DFT results

We ran harmonic transition-state theory on rev-vdW-DF2 on NCCN* → 2 CN* on Ru(101̄5) (remark: this method missed its lab check on barriers) and found that its log10 of the forward rate constant in s⁻¹ (200 °C) is 11.7, its log10 of the forward rate constant in s⁻¹ (300 °C) is 12.0, its log10 of the forward rate constant in s⁻¹ (400 °C) is 12.3 and its log10 of the backward rate constant in s⁻¹ (300 °C, per site at unit coverages) is -5.6.
We ran harmonic transition-state theory on rev-vdW-DF2 on AlH₂Cl(ads) → AlHCl(ads) + H(ads) on the Mo(110) surface (remark: this method missed its lab check on barriers) and found that its log10 of the forward rate constant in s⁻¹ (200 °C) is 12.6, its log10 of the forward rate constant in s⁻¹ (300 °C) is 12.7, its log10 of the forward rate constant in s⁻¹ (400 °C) is 12.7, its log10 of the backward rate constant in s⁻¹ (300 °C, per site at unit coverages) is 10.0 and its log10 of the reaction probability per collision from the gas (300 °C) is 0.0.